First-principles data

mercury (#191), uniaxially strained by -0.8% along [0001] by r2SCAN → computed energy gap 0.0 eV; vs observed: unstrained Hg (solid): band gap 0 eV (a metal, no gap)
Al2PSb (R3m) by r2SCAN → computed energy gap 0.9 eV